First-principles data

Calculations on the reaction CH3C(CH2)CH2* → tmm* + H* on Cu(111) (tmm: trimethylenemethane) with optB88-vdW//rev-vdW-DF2 (remark: the same calculation in rev-vdW-DF2 missed its lab check) yield an activation barrier from the adsorbed reactant of 1.16 eV.
Calculations on the gas-phase reaction SiH3(OPh) → SiH2 + phenol with ωB97M(2)//PBE0-D3(BJ) (remark: not checked against measurements) yield a reaction enthalpy at 298 K of 309.9 kJ/mol.
Calculations on a Si-for-N substitution in ordered Sc₀.₁₂₅Al₀.₈₇₅N (Cm, #8) (an ordered alloy, on the 2a site with 4 Al neighbours at a mean 1.94 Å) with DFT (r2SCAN) yield a distance from the Si atom to its nearest neighbour, Al (charge -1) of 2.25 Å and a displacement of the Si atom from the lattice site (charge -1) of 0.06 Å.
Calculations on an O atom (bonded to C and Si; one of 2 alike) of gaseous diethoxy(methyl)silane (SiHMe(OEt)2) (isolated molecule) with r2SCAN+rVV10 yield a bond length O-C of 1.43 Å and a bond length O-Si of 1.64 Å.